Computed values

1. In1 N4 P1 Zn2 (Pmn2₁): r2SCAN+rVV10 total magnetic moment per atom 0.00 μB per atom